Simulation summary

MoWN2 (P-3m1), -3.6% uniaxial strain along [0001], other dimensions held by LDA => density of states within about 0.2 eV of the Fermi energy 0.414 states/eV per atom, mean magnitude of the group velocity on the Fermi surface 7.486 10⁵ m/s